uncovered (110) face of molybdenum, surface Mo atom (bonded to 10 Mo, and to O of the adsorbate; 0.1 Å above the adsorbate-free surface's top heavy atom; one of 3 alike) beside reacted RuO4 (split into ORu (on Mo) and 3 × O (on Mo)), surface coverage 0.89 nm⁻² by PBEsol ΔSCF on r2SCAN+rVV10 geometries (remark: its lab check passed, but had no case like this; other products may be lower) -> Mo 3d5/2 core-level binding energy (CLBE, Fermi-level reference, aligned to one measured peak) 227.98 eV, XPS chemical shift of Mo 3d5/2 from the substrate component 0.08 eV
gas-phase ion-pair formation e⁻ + Ir(C5Me5) → Ir⁻ + C5Me5⁺ + e⁻ by ωB97M-V//ωB97X-D3(BJ) (remark: not checked against measurements; a ground state's spin is unsure) -> 0 K thermochemical threshold energy 8.42 eV
clean (1̄11) surface of monoclinic HfO₂, one impact of a neutral 5 eV H atom, incident along the normal, aimed at a point 0.1 Å from the highest Hf atom, on a line that passes 1.69 Å from O at the top and 0.10 Å from Hf 0.9 Å below the top, slab at 0 K by r2SCAN molecular dynamics (remark: not checked against measurements; one trajectory, not a mean) -> H reflection angle (from the surface normal) 15 degrees, angle between the incoming and outgoing velocity vectors of the reflected hydrogen 165 degrees
amorphous Si₃N₄ with surface densities of 4.3 NH₂ and 4.3 NH per nm², benzoic acid adsorbed, 1.16 nm² supercell by transition-state theory on rev-vdW-DF2//r2SCAN+rVV10 (remark: not checked against measurements; one patch of a glass that a learned potential made; the slab has a lower form) -> Arrhenius E_des for intact molecular desorption at 250 °C 1.04 eV, log10 of the rate coefficient for molecular desorption in s⁻¹ at 150 °C 5.8, log10 of the rate coefficient for molecular desorption in s⁻¹ at 250 °C 8.2, log10 of the rate coefficient for molecular desorption in s⁻¹ at 350 °C 9.8, log10 of the rate coefficient for molecular desorption in s⁻¹ at 450 °C 11.0